DFT results

Q: What does SevenNet-l3i5 (machine-learned potential) give for Co2YBSi (I4mm)?
A: The formation energy is -0.67 eV atom⁻¹.

Q: What does DFT (LDA) give for Zr3MgC (Pm-3m)?
A: The bulk elastic modulus is 133 GPa.